Calculated properties

At the HSE06+rVV10 on r2SCAN+rVV10 geometries level, one Sb atom on free-standing pristine monolayer 1H-WSe2 (remark: the same calculation in r2SCAN+rVV10 missed its lab check) shows an E_bind at the most favourable binding site, free-atom reference, positive when bound of 0.31 eV and a relative energy of the permeation transition state (reference: isolated atom) of 4.85 eV.

At the HSE06+rVV10 on r2SCAN+rVV10 geometries level, isolated Zn atom on free-standing monolayer h-BN with a four-atom hole (one N and its 3 neighbours) passivated by one H on each of its 6 rim atoms (remark: the same calculation in r2SCAN+rVV10 missed its lab check) shows an E_bind at the most favourable binding site, free-atom reference, positive when bound of 0.18 eV, a relative energy of the permeation transition state (reference: isolated atom) of 1.54 eV, an energy of the most strongly bound site measured from the adatom state on the pristine sheet of -0.04 eV and an energy at the top of the pass-through path measured from the adatom state on the pristine monolayer of 1.69 eV.

According to rev-vdW-DF2 on r2SCAN+rVV10 geometries, one Ag atom on free-standing pristine monolayer GaS (remark: the same calculation in r2SCAN+rVV10 missed its lab check) has an E_bind at the most favourable binding site, free-atom reference, positive when bound of 0.47 eV and a relative energy of the permeation transition state (reference: isolated atom) of 0.87 eV.

At the HSE06+rVV10 on r2SCAN+rVV10 geometries level, Li single atom on suspended monolayer h-BN containing a four-atom vacancy cluster (N + 3 nearest neighbours) (remark: the same calculation in r2SCAN+rVV10 missed its lab check) shows an E_bind at the most favourable binding site, free-atom reference, positive when bound of 4.56 eV and an energy of the most strongly bound site measured from the adatom state on the pristine sheet of -4.42 eV.

According to DFT-r2SCAN, the Si-H pair (Si on Cu's site and interstitial H) in Cu (space group Fm-3m) (108-site supercell, 2.19 Å apart, sharing 4 host neighbours, H beside 5 Cu) (remark: not checked against measurements) has a binding energy of the complex (positive if association is favoured) of -0.369 eV.

According to RPBE on r2SCAN+rVV10 geometries, Ti (single atom) / free-standing pristine 1L 1T-PtSe2 (remark: the same calculation in r2SCAN+rVV10 missed its lab check) has an E_bind at the most favourable binding site, free-atom reference, positive when bound of 5.44 eV.

According to DFT-r2SCAN, the O-O pair (interstitial O) in Al (space group Fm-3m) (108-site supercell, 2.68 Å apart, sharing 1 host neighbour, each O beside 4 Al) (remark: not checked against measurements) has a binding energy of the complex (positive if association is favoured) of 0.322 eV.

At the HSE06+rVV10 on r2SCAN+rVV10 geometries level, single Ir atom on freestanding monolayer 1H-MoS2 with a top-and-bottom S pair both substituted by O (remark: the same calculation in r2SCAN+rVV10 missed its lab check; a site away from the opening is lower) shows an E_bind at the most favourable binding site, free-atom reference, positive when bound of 2.46 eV and an energy of the most strongly bound site measured from the adatom state on the pristine sheet of 0.57 eV.

At the rev-vdW-DF2 on r2SCAN+rVV10 geometries level, Mo adatom on a free-standing 1T-PtSe2 monolayer with a nearest-neighbour Se divacancy across the layer, one vacancy in the top and one in the bottom face (remark: the same calculation in r2SCAN+rVV10 missed its lab check; a lower state that displaces an atom of the sheet isn't counted) shows an E_bind at the most favourable binding site, free-atom reference, positive when bound of 4.73 eV and an energy of the most strongly bound site measured from the adatom state on the pristine sheet of -2.84 eV.

According to r2SCAN+rVV10, single Fe atom on freestanding monolayer 1H-MoS2 with a top-and-bottom S pair both substituted by O (remark: this method missed its lab check; a site away from the opening is lower) has an E_bind at the most favourable binding site, free-atom reference, positive when bound of 1.97 eV, a ΔE at the most stable site vs. bulk Fe of 2.91 eV and an energy of the most strongly bound site measured from the adatom state on the pristine sheet of 0.10 eV.

According to r2SCAN+rVV10, a single Ru atom on free-standing graphene with a divacancy co-doped by N and O alternating over its 4 rim sites (remark: this method missed its lab check) has an E_bind at the most favourable binding site, free-atom reference, positive when bound of 3.80 eV, a ΔE at the most stable site vs. bulk Ru of 2.87 eV and an energy of the most strongly bound site measured from the adatom state on the pristine sheet of -2.37 eV.

At the RPBE on rescaled r2SCAN geometries level, the Al_Ir–Al_Ir defect pair in cubic iridium (space group Fm-3m) (supercell of 108 sites, pair distance 2.82 Å, ideal sites 2.72 Å apart, 4 shared host neighbours) (remark: the same calculation in r2SCAN missed its lab check on indium's pairs in Cu and Ag) shows a binding energy of the complex (positive if association is favoured) of -0.144 eV.

According to RPBE on rev-vdW-DF2 geometries, individual In atom on a free-standing 1H-TaS2 monolayer in which O occupies one S site of the upper S plane (remark: the same calculation in r2SCAN+rVV10 missed its lab check) has an E_bind at the most favourable binding site, free-atom reference, positive when bound of 2.59 eV, a relative energy of the permeation transition state (reference: isolated atom) of 2.32 eV, an energy of the most strongly bound site measured from the adatom state on the pristine sheet of -0.01 eV and an energy at the top of the pass-through path measured from the adatom state on the pristine monolayer of 4.90 eV.

According to r2SCAN+rVV10, isolated Pb atom on a suspended pristine InSe monolayer (remark: this method missed its lab check) has an E_bind at the most favourable binding site, free-atom reference, positive when bound of 1.15 eV, a relative energy of the permeation transition state (reference: isolated atom) of 0.53 eV, a ΔE at the most stable site vs. bulk Pb of 1.95 eV and a saddle-point energy for Pb permeation through the sheet, relative to bulk Pb of 3.63 eV.

At the r2SCAN+rVV10 level, single Ti atom on freestanding 1H-WSe2 monolayer with two adjacent Se vacancies in the top Se layer (remark: this method missed its lab check) shows an E_bind at the most favourable binding site, free-atom reference, positive when bound of 5.12 eV, a ΔE at the most stable site vs. bulk Ti of -0.25 eV and an energy of the most strongly bound site measured from the adatom state on the pristine sheet of -3.58 eV.

According to RPBE on r2SCAN+rVV10 geometries, Bi on free-standing graphene with an N_4 divacancy (N substituting rim carbons) (remark: the same calculation in r2SCAN+rVV10 missed its lab check) has an E_bind at the most favourable binding site, free-atom reference, positive when bound of 1.96 eV, a relative energy of the permeation transition state (reference: isolated atom) of 1.63 eV, an energy of the most strongly bound site measured from the adatom state on the pristine sheet of -2.07 eV and an energy at the top of the pass-through path measured from the adatom state on the pristine monolayer of 1.52 eV.

According to rev-vdW-DF2 on r2SCAN+rVV10 geometries, Ta (single atom) / free-standing pristine 1L 1T-TiS2 (remark: the same calculation in r2SCAN+rVV10 missed its lab check; a lower state that displaces an atom of the sheet isn't counted) has an E_bind at the most favourable binding site, free-atom reference, positive when bound of 7.63 eV.

According to HSE06+rVV10 on r2SCAN+rVV10 geometries, one Ta atom on a free-standing trigonal-prismatic (1H) WS2 monolayer missing one S atom from its upper face (remark: the same calculation in r2SCAN+rVV10 missed its lab check) has an E_bind at the most favourable binding site, free-atom reference, positive when bound of 6.07 eV, a relative energy of the permeation transition state (reference: isolated atom) of -1.70 eV, an energy of the most strongly bound site measured from the adatom state on the pristine sheet of -3.90 eV and an energy at the top of the pass-through path measured from the adatom state on the pristine monolayer of 0.46 eV.

According to r2SCAN+rVV10, In (single atom) / free-standing pristine 1L 1T-ZrS2 (remark: this method missed its lab check) has an E_bind at the most favourable binding site, free-atom reference, positive when bound of 2.48 eV and a ΔE at the most stable site vs. bulk In of 0.17 eV.

At the rev-vdW-DF2 on r2SCAN+rVV10 geometries level, single W atom on freestanding 1T-PtS2 monolayer with one S vacancy in the top S layer (remark: the same calculation in r2SCAN+rVV10 missed its lab check; a lower state that displaces an atom of the sheet isn't counted) shows an E_bind at the most favourable binding site, free-atom reference, positive when bound of 6.23 eV.

At the HSE06+rVV10 on r2SCAN+rVV10 geometries level, single Sc atom on freestanding 1T-ZrS2 monolayer with one S vacancy in the top S layer (remark: the same calculation in r2SCAN+rVV10 missed its lab check) shows an E_bind at the most favourable binding site, free-atom reference, positive when bound of 4.65 eV and an energy of the most strongly bound site measured from the adatom state on the pristine sheet of -0.30 eV.

At the rev-vdW-DF2 level, individual Pd atom on a free-standing 1H-TaS2 monolayer in which O occupies one S site of the upper S plane (remark: the same calculation in r2SCAN+rVV10 missed its lab check) shows an E_bind at the most favourable binding site, free-atom reference, positive when bound of 3.12 eV, a relative energy of the permeation transition state (reference: isolated atom) of -0.33 eV, a ΔE at the most stable site vs. bulk Pd of 0.90 eV, a saddle-point energy for Pd permeation through the sheet, relative to bulk Pd of 3.70 eV, an energy of the most strongly bound site measured from the adatom state on the pristine sheet of 0.01 eV and an energy at the top of the pass-through path measured from the adatom state on the pristine monolayer of 2.81 eV.

According to HSE06+rVV10 on r2SCAN+rVV10 geometries, Na (single atom) / free-standing pristine 1L 1T-HfS2 (remark: the same calculation in r2SCAN+rVV10 missed its lab check) has an E_bind at the most favourable binding site, free-atom reference, positive when bound of 2.26 eV.

At the rev-vdW-DF2 on r2SCAN+rVV10 geometries level, one Sn atom on free-standing graphene with a six-atom hole (one ring) whose 6 rim atoms are replaced by O (remark: the same calculation in r2SCAN+rVV10 missed its lab check) shows an E_bind at the most favourable binding site, free-atom reference, positive when bound of 0.70 eV and an energy of the most strongly bound site measured from the adatom state on the pristine sheet of -0.23 eV.

According to rev-vdW-DF2 on r2SCAN+rVV10 geometries, one Ta atom on a free-standing GaSe monolayer missing one Se atom from its upper face (remark: the same calculation in r2SCAN+rVV10 missed its lab check; the atom pulls one of the sheet's from its place) has an E_bind at the most favourable binding site, free-atom reference, positive when bound of 6.58 eV, a relative energy of the permeation transition state (reference: isolated atom) of -4.57 eV, an energy of the most strongly bound site measured from the adatom state on the pristine sheet of -5.15 eV and an energy at the top of the pass-through path measured from the adatom state on the pristine monolayer of -3.14 eV.

At the rev-vdW-DF2 on r2SCAN+rVV10 geometries level, one Sc atom on free-standing monolayer 1H-WSe2 with one W vacancy (remark: the same calculation in r2SCAN+rVV10 missed its lab check) shows an E_bind at the most favourable binding site, free-atom reference, positive when bound of 9.71 eV, a relative energy of the permeation transition state (reference: isolated atom) of -5.20 eV, an energy of the most strongly bound site measured from the adatom state on the pristine sheet of -8.22 eV and an energy at the top of the pass-through path measured from the adatom state on the pristine monolayer of -3.71 eV.

At the rev-vdW-DF2 level, single K adatom on a free-standing pristine 1H-NbS2 monolayer (remark: the same calculation in r2SCAN+rVV10 missed its lab check) shows an E_bind at the most favourable binding site, free-atom reference, positive when bound of 3.57 eV, a relative energy of the permeation transition state (reference: isolated atom) of 3.94 eV, a ΔE at the most stable site vs. bulk K of -2.74 eV and a saddle-point energy for K permeation through the sheet, relative to bulk K of 4.77 eV.

According to rev-vdW-DF2 on r2SCAN+rVV10 geometries, single Zr atom on freestanding 1T-SnS2 monolayer with one S vacancy in the top S layer (remark: the same calculation in r2SCAN+rVV10 missed its lab check; a lower state that displaces an atom of the sheet isn't counted) has an E_bind at the most favourable binding site, free-atom reference, positive when bound of 9.40 eV and an energy of the most strongly bound site measured from the adatom state on the pristine sheet of -2.46 eV.

According to RPBE on r2SCAN+rVV10 geometries, one Al atom on a free-standing trigonal-prismatic (1H) WS2 monolayer missing one S atom from its upper face (remark: the same calculation in r2SCAN+rVV10 missed its lab check) has an E_bind at the most favourable binding site, free-atom reference, positive when bound of 1.73 eV, a relative energy of the permeation transition state (reference: isolated atom) of 3.25 eV, an energy of the most strongly bound site measured from the adatom state on the pristine sheet of -1.22 eV and an energy at the top of the pass-through path measured from the adatom state on the pristine monolayer of 3.75 eV.

At the HSE06+rVV10 on r2SCAN+rVV10 geometries level, one Li adatom on free-standing graphene with a H-saturated four-atom hole (one C and its three neighbours removed), one H per each of 6 edge atoms (remark: the same calculation in r2SCAN+rVV10 missed its lab check) shows an E_bind at the most favourable binding site, free-atom reference, positive when bound of 1.98 eV, a relative energy of the permeation transition state (reference: isolated atom) of -1.25 eV, an energy of the most strongly bound site measured from the adatom state on the pristine sheet of -0.65 eV and an energy at the top of the pass-through path measured from the adatom state on the pristine monolayer of 0.08 eV.

According to RPBE on r2SCAN+rVV10 geometries, individual Sr atom on free-standing graphene with a pore-6 defect (six atoms of one ring removed) and 6 N substitutionals on the rim sites (remark: the same calculation in r2SCAN+rVV10 missed its lab check) has an E_bind at the most favourable binding site, free-atom reference, positive when bound of 6.71 eV and an energy of the most strongly bound site measured from the adatom state on the pristine sheet of -6.35 eV.

According to HSE06+rVV10 on r2SCAN+rVV10 geometries, one W atom on free-standing monolayer 1H-WSe2 with one W vacancy (remark: the same calculation in r2SCAN+rVV10 missed its lab check) has an E_bind at the most favourable binding site, free-atom reference, positive when bound of 14.68 eV and an energy of the most strongly bound site measured from the adatom state on the pristine sheet of -13.51 eV.